Simulation summary

With PBEsol, we obtain for the band of the rock of CH3 bonded to C (mixed with the rock of CH3 bonded to N; rock of CH2 bonded to C and N; the 2nd highest in wavenumber of 3 such; 3 modes per cell) at the reacting site after the step Hf(NEtMe)4 → Hf(NEtMe)3* + NEtMe* on clean β-Si3N4(0001) surface (1.5 nm² cell) (remark: such values missed their lab check in r2SCAN+rVV10; the product may have lower forms) an intensity-weighted band center in the harmonic approximation of 1074 cm-1.